Compound, Space group, System, Method, Substitution energy [eV]
Cu₂InAlSe₄, I-42m, "thallium-for-indium substitution (TlIn), 1 in 4", r²SCAN, 1.1
Na₃MgHP₂O₈, P-1, "silicon-for-phosphorus substitution (SiP), 1 in 6", HSE, 2.0